* Pt5PbP (P4/mmm), +1.2% biaxial strain in the (110) plane: SG4 theoretical energy gap 0.00 eV
* monoclinic Zn2MgCl6 (C2/m): HSE06 electron band mass 0.42 m_0